compound; symmetry; case; theory; remark; result; lab value
MgCd3SeTe3; Amm2; neutral Se vacancy, 32-atom cell, from the pure elements; DFT (PBEsol); -; E_form 2.75 eV; -
As1 Ir1 Te1(010) surface; Pca21, orthorhombic; 6.2-Å-thick slab; HSE06 hybrid DFT; -; valence band maximum below the vacuum level 5.56 eV; -
Ta8 W1; I4/mmm, tetragonal; neutral V_Ta (14-fold site), 27-atom supercell, W-rich conditions; r2SCAN meta-GGA; -; E_form 3.88 eV; -
N5 Nb4; I4/m, tetragonal; -; optB86b-vdW; -; average DOS within approximately ±0.4 eV of the Fermi level 0.248 states/eV per atom; -
As2 Ga6 N1 P3; Pm, monoclinic; neutral Ga_As (site 1 of 2), periodic cell with 24 atoms; HSE06 hybrid DFT; -; calculated HOMO-LUMO gap 0.000 eV; -
Hg4 Mg2 Se3 Te3; P1, triclinic; neutral V_Hg (site 3 of 4), vs. pure elements, 36 atoms/cell; r2SCAN+rVV10; doubtful; E_form 1.75 eV; -
P1 S1 Zr1; C2/m, monoclinic; neutral V_S, periodic cell with 30 atoms; DFT (PBEsol); -; average DOS within approximately ±0.4 eV of the Fermi level 0.230 states/eV per atom; -
Heusler MnCo2Si; -; -; HSE06 hybrid DFT; -; "average DOS within approximately ±0.4 eV of the Fermi level 0.246 states/eV per atom; largest on-site spin moment 3.435 μB"; ordered moment 3.57 μB (Heusler, for Mn)
Cr2 N1 Rh1; R3m, rhombohedral; -; MACE-MPA-0 (machine-learned potential); -; lowest zone-center optical phonon frequency (negative if imaginary) 125.8 cm⁻¹; -
Cu1 Te2 Ti6(10-10) surface; P-62m, hexagonal; 6.1-Å-thick slab; r2SCAN meta-GGA; -; average DOS within approximately ±0.2 eV of the Fermi level 1.538 states/eV per atom; -
CaIrO3; Pnma; -; HSE06 hybrid DFT; doubtful: it includes the strain energy of another functional's geometry; heat of formation -1.63 eV/atom; -
ordered In0.2Ga0.8P0.8As0.2; Imm2, orthorhombic; Ge_Ga (site 3 of 4), 1 in every 12 substituted; r2SCAN meta-GGA; -; "a-axis lattice constant 3.976 Å; b-axis lattice constant 3.943 Å; unit cell dimension c 28.05 Å; doped-site bond distance d_avg, averaged over the 4 nearest neighbours 2.457 Å; change in cell volume per atom 0.974 %"; -